Calculated properties

Within PET-OMAD-S (machine-learned potential), monoclinic GaKSe2 in C2/c (+2.4% biaxial strain in the (001) plane) is found to have an energy relative to the unstrained cell of 2.440 meV/atom and a mean in-plane stress, positive in tension of 0.522 GPa.

Within r2SCAN+D3(BJ), zinc-blende BeS in F-43m (-2% biaxial strain in the (111) plane) is found to have an energy relative to the unstrained cell of 9.741 meV/atom and a mean in-plane stress, positive in tension of -5.316 GPa.

monoclinic ZnAg2SiO4 in Pc (+0.5% uniaxial strain along [001]) was studied in PET-MAD-S 1.6 (machine-learned potential), where its energy relative to the unstrained cell equals 0.070 meV/atom and its uniaxial stress, positive in tension equals 0.324 GPa.

L21 AlCo2Ti (+2.4% biaxial strain in the (001) plane) was studied in SevenNet-0 (machine-learned potential), where its energy relative to the unstrained cell equals 5.461 meV/atom and its mean in-plane stress, positive in tension equals 3.178 GPa.

tetragonal Ru2LaGeP in I4mm (+2% biaxial strain in the (001) plane) was studied in SevenNet-0 (machine-learned potential), where its energy relative to the unstrained cell equals 8.578 meV/atom and its mean in-plane stress, positive in tension equals 3.596 GPa.

wurtzite CdO in P63mc (+4.5% biaxial strain in the (10-10) plane, other dimensions held) was studied in vdW-DF3-opt2, where its energy relative to the unstrained cell equals 38.16 meV/atom and its mean in-plane stress, positive in tension equals 7.647 GPa.

Within r2SCAN+D3(BJ), normal spinel Al2MgO4 (-1.2% uniaxial strain along [111]) is found to have an energy relative to the unstrained cell of 1.576 meV/atom and a uniaxial stress, positive in tension of -4.495 GPa.

Na4AuIBrCl in P2/m (+1.6% uniaxial strain along [001]) was studied in LDA, where its energy relative to the unstrained cell equals 0.507 meV/atom and its uniaxial stress, positive in tension equals 0.416 GPa.

GaAl4P5 in I-4 (+0.5% biaxial strain in the (110) plane) was studied in TM, where its energy relative to the unstrained cell equals 0.514 meV/atom and its mean in-plane stress, positive in tension equals 0.761 GPa.

Within r²SCAN, tetragonal Al3InSb4 in I-42m (+2% biaxial strain in the (100) plane) is found to have an energy relative to the unstrained cell of 5.987 meV/atom and a mean in-plane stress, positive in tension of 1.525 GPa.

tetragonal HfSiO4 in I41/amd (+2% biaxial strain in the (110) plane, other dimensions held) was studied in LDA, where its energy relative to the unstrained cell equals 13.56 meV/atom and its mean in-plane stress, positive in tension equals 10.73 GPa.

orthorhombic SnInF5 in Immm (-1.5% biaxial strain in the (001) plane) was studied in BEEF-vdW, where its energy relative to the unstrained cell equals 3.385 meV/atom and its mean in-plane stress, positive in tension equals -1.360 GPa.

tetragonal Nb2HfN in P4/nmm (+2% biaxial strain in the (001) plane) was studied in r2SCAN+SOC, where its energy relative to the unstrained cell equals 10.87 meV/atom and its mean in-plane stress, positive in tension equals 5.385 GPa.

Within r²SCAN, rhombohedral ZnO in R3m (+4.5% uniaxial strain along [0001]) is found to have an energy relative to the unstrained cell of 12.37 meV/atom and a uniaxial stress, positive in tension of 7.774 GPa.

trigonal AlGa3N2P2 in P3m1 (+1.5% uniaxial strain along [11-20], other dimensions held) was studied in PET-OMat-S (machine-learned potential), where its energy relative to the unstrained cell equals 1.717 meV/atom and its uniaxial stress, positive in tension equals 2.312 GPa.

Within LDA, zinc-blende CdS in F-43m (-1% uniaxial strain along [001]) is found to have an energy relative to the unstrained cell of 0.215 meV/atom and a uniaxial stress, positive in tension of -0.279 GPa.

Within PET-OMAD-S (machine-learned potential), 2H-GaAs (-1% biaxial strain in the (11-20) plane) is found to have an energy relative to the unstrained cell of 1.771 meV/atom and a mean in-plane stress, positive in tension of -1.289 GPa.

Within PET-MAD-S 1.6 (machine-learned potential), orthorhombic Ru3CuNi2Pt2 in Fmmm (-2% biaxial strain in the (001) plane) is found to have an energy relative to the unstrained cell of 11.45 meV/atom and a mean in-plane stress, positive in tension of -7.454 GPa.

Within MACE-MPA-0 (machine-learned potential), MgCd2Hg2Se5 in I-4m2 (-3.6% uniaxial strain along [110]) is found to have an energy relative to the unstrained cell of 2.393 meV/atom and a uniaxial stress, positive in tension of -0.666 GPa.

δ-AuSn in P63/mmc (-0.5% uniaxial strain along [11-20]) was studied in PET-OMat-S (machine-learned potential), where its energy relative to the unstrained cell equals 0.079 meV/atom and its uniaxial stress, positive in tension equals -0.221 GPa.

Within SCAN, MgTe in F-43m (+6.75% shear strain between [001] and [110]) is found to have an energy relative to the unstrained cell of 9.126 meV/atom and a shear stress of 1.285 GPa.

Within PET-OMat-S (machine-learned potential), rhombohedral GaAlBaB2O7 in R3 (+2.4% uniaxial strain along [11-20], other dimensions held) is found to have an energy relative to the unstrained cell of 4.532 meV/atom and a uniaxial stress, positive in tension of 3.803 GPa.

orthorhombic Ga4InAs2Sb3 in Imm2 (+2% biaxial strain in the (001) plane, other dimensions held) was studied in MACE-MPA-0+D3(BJ) (machine-learned potential), where its energy relative to the unstrained cell equals 7.534 meV/atom and its mean in-plane stress, positive in tension equals 2.107 GPa.

tetragonal AgMgRbTe2 in I-4m2 (+1% uniaxial strain along [001], other dimensions held) was studied in PET-OMat-S (machine-learned potential), where its energy relative to the unstrained cell equals 0.297 meV/atom and its uniaxial stress, positive in tension equals 0.284 GPa.

cubic GaCoMn2 in F-43m (+2.4% biaxial strain in the (111) plane) was studied in HSE06 (remark: doubtful), where its energy relative to the unstrained cell equals 9.110 meV/atom and its mean in-plane stress, positive in tension equals 3.937 GPa.

2H-ZnS (+6.75% shear strain between [1-100] and [0001]) was studied in r²SCAN, where its energy relative to the unstrained cell equals 8.213 meV/atom and its shear stress equals 1.983 GPa.

rhombohedral Al2In3As3Sb2 in R3m (+3% biaxial strain in the (10-10) plane, other dimensions held) was studied in HSE12s+SOC, where its energy relative to the unstrained cell equals 20.97 meV/atom and its mean in-plane stress, positive in tension equals 3.670 GPa.

Within PET-OMAD-S+D3(BJ) (machine-learned potential), zinc-blende InSb in F-43m (+1% uniaxial strain along [110]) is found to have an energy relative to the unstrained cell of 0.492 meV/atom and a uniaxial stress, positive in tension of 0.496 GPa.

Within PET-OMat-S (machine-learned potential), InGa3AsSb3 in R3m (-3% biaxial strain in the (0001) plane) is found to have an energy relative to the unstrained cell of 16.38 meV/atom and a mean in-plane stress, positive in tension of -2.984 GPa.

Within r2SCAN+D3(BJ), 1T-HfS2 in P-3m1 (+0.5% biaxial strain in the (0001) plane) is found to have an energy relative to the unstrained cell of 0.545 meV/atom and a mean in-plane stress, positive in tension of 0.892 GPa.

Within PET-MAD-S 1.6+D3(BJ) (machine-learned potential), orthorhombic Cu2BaGeSe4 in I222 (+1.5% biaxial strain in the (001) plane) is found to have an energy relative to the unstrained cell of 2.649 meV/atom and a mean in-plane stress, positive in tension of 1.111 GPa.

Within r²SCAN, monoclinic ScAlN2 in C2/m (-1.5% biaxial strain in the (100) plane) is found to have an energy relative to the unstrained cell of 8.210 meV/atom and a mean in-plane stress, positive in tension of -9.059 GPa.